First-principles data

H2O2 adsorbed on fluorinated rutile TiO2(110), with 5.2 terminal F and 5.2 bridging F per nm², coverage 0.87 per nm², intact; rev-vdW-DF2//r²SCAN+rVV10 (remark: not checked against measurements; depends on the slab's thickness; the surface is metastable, as it has a lower form); ΔE_ads (negative means binding): -0.36 eV
adsorbed N₂ on amorphous Al₂O₃ at an OH coverage of 7.2 groups per nm², coverage 0.90 per nm², intact; RPBE-D3//r²SCAN+rVV10 (remark: not checked against measurements; one small patch, and a learned potential made the glass; the surface is metastable, as it has a lower form); ΔE_ads (negative means binding): -0.15 eV
pyridine on clean Ni(111), coverage 1.20 per nm², intact; vdW-DF2 (remark: the same calculation in r2SCAN+rVV10 missed its lab check); ΔE_ads (negative means binding): -0.25 eV
atomic N adsorbed on amorphous HfO2 with 6.7 F per nm², coverage 0.84 per nm²; r²SCAN+rVV10 (remark: not checked against measurements; one small patch, and a learned potential made the glass; the surface is metastable, as it has a lower form; a bond of the surface opens); ΔE_ads (negative means binding): -1.63 eV; ΔE_ads relative to ½ N₂(g): 3.16 eV
CH₃Cl adsorbate on Ir(111); RPBE//rev-vdW-DF2 (remark: the same calculation in rev-vdW-DF2 missed its lab check); binding energy to the surface (negative if bound): 0.13 eV; formation energy w.r.t. CH₄(g) + HCl(g) + H₂(g): 1.07 eV
NH₃ on a free-standing MoS₂ monolayer, coverage 0.72 per nm², intact; RPA@PBEsol//r²SCAN+rVV10 (remark: not checked against measurements); ΔE_ads (negative means binding): -0.09 eV
Hf(OEt)4 adsorbed on bare W(110), coverage 0.67 per nm², intact; rev-vdW-DF2 (remark: the same calculation in r2SCAN+rVV10 missed its lab check; counts from the monomer, though the vapour can be largely dimers); ΔE_ads (negative means binding): -3.49 eV
H2S adsorbed on Si(100)-(2×1), with one Br on each dimer atom, coverage 0.85 per nm², intact; RPA+rSE@PBEsol//r²SCAN+rVV10 (remark: not checked against measurements); ΔE_ads (negative means binding): -0.19 eV
CF₂/wz-ZnO(101̄0) (clean), coverage 0.75 per nm², intact; RPBE-D3//r²SCAN+rVV10 (remark: not checked against measurements; a bond of the surface opens); ΔE_ads (negative means binding): -2.10 eV
Hf(OiPr)4 adsorbed on β-Si3N4(0001) with 6.0 F and 6.0 NH per nm², coverage 0.67 per nm², intact; rev-vdW-DF2//r²SCAN+rVV10 (remark: not checked against measurements; counts from the monomer, though the vapour can be largely dimers); ΔE_ads (negative means binding): -0.93 eV
Al(N(CH3)2)2F adsorbed on Al/Ir-terminated IrAl(110); optB88-vdW//rev-vdW-DF2 (remark: the same calculation in rev-vdW-DF2 missed its lab check); binding energy to the surface (negative if bound): -3.14 eV; E_form (ref. Al(s), CH₄(g), NH₃(g), HF(g), H₂(g)): -1.51 eV
CF on hydroxylated α-quartz SiO₂(0001) with 9.7 geminal (Q2) silanols per nm², coverage 0.70 per nm², intact; rev-vdW-DF2//r²SCAN+rVV10 (remark: the same calculation in r2SCAN+rVV10 missed its lab check; at best metastable, as a reacted form is lower in r2SCAN+rVV10); ΔE_ads (negative means binding): -0.43 eV
adsorbed (CH3)3Ga on a bare AlN(101̄0) surface, coverage 1.08 per nm², intact; rev-vdW-DF2//r²SCAN+rVV10 (remark: not checked against measurements; partly dissociated, with a bond stretched by over 18%; at best metastable, as a reacted form is lower in r2SCAN+rVV10); ΔE_ads (negative means binding): -1.82 eV
BuNH2 adsorbed on bare RuO2(110), coverage 0.85 per nm², intact; vdW-DF2 (remark: the same calculation in r2SCAN+rVV10 missed its lab check); ΔE_ads (negative means binding): -2.11 eV
CH₃OH on Al-terminated Al₃Ti(110); RPBE//rev-vdW-DF2 (remark: the same calculation in rev-vdW-DF2 missed its lab check); binding energy to the surface (negative if bound): -0.25 eV; formation energy w.r.t. CH₄(g) + H₂O(g) + H₂(g): 1.04 eV
SiH₄ adsorbate on monoclinic ZrO₂(001) bearing 7.5 bridging F per nm² from fluorination, coverage 0.93 per nm², intact; RPBE-D3//r²SCAN+rVV10 (remark: not checked against measurements); ΔE_ads (negative means binding): -0.33 eV
Si₀.₅Ge₀.₅(100)-(2×1) with Cl-capped dimers (one Cl per dimer atom) and adsorbed Si₂H₆, coverage 0.82 per nm², intact; ωB97M-V//r²SCAN+rVV10 (remark: not checked against measurements; one random arrangement of the alloy; at best metastable, as a reacted form is lower in r2SCAN+rVV10); ΔE_ads (negative means binding): -0.28 eV
EtSH adsorbed on Ge(100)-(2×1), with one H on each dimer atom, coverage 0.78 per nm², intact; ωB97M-V//r²SCAN+rVV10 (remark: not checked against measurements); ΔE_ads (negative means binding): -0.39 eV
HCN adsorbate on Rh(111); RPBE//rev-vdW-DF2 (remark: the same calculation in rev-vdW-DF2 missed its lab check); binding energy to the surface (negative if bound): -0.79 eV; formation energy w.r.t. CH₄(g) + NH₃(g) + H₂(g): 2.41 eV
Mo(C₆H₆)(CO)₃ adsorbate on Mo(110); optB88-vdW//rev-vdW-DF2 (remark: the same calculation in rev-vdW-DF2 missed its lab check); binding energy to the surface (negative if bound): -5.06 eV; formation energy ΔEf with respect to solid molybdenum and gaseous CH₄, H₂O and H₂: 6.84 eV
SiMe3(OEt) adsorbed on Ru(0001), with a quarter layer of O in hcp hollows (2×2), coverage 0.99 per nm², intact; r²SCAN+rVV10 (remark: not checked against measurements); ΔE_ads (negative means binding): -1.10 eV
adsorbed SiBr₄ on the NH-terminated TiN(111) surface, with NH groups occupying all of the next N positions, coverage 1.08 per nm², intact; r²SCAN+rVV10 (remark: not checked against measurements; an idealized termination); ΔE_ads (negative means binding): -0.49 eV
MoO₂ on Si-terminated Mo₃Si(110); RPBE//rev-vdW-DF2 (remark: the same calculation in rev-vdW-DF2 missed its lab check); binding energy to the surface (negative if bound): -4.67 eV; formation energy referenced to solid Mo and gas-phase H₂O and H₂: -1.08 eV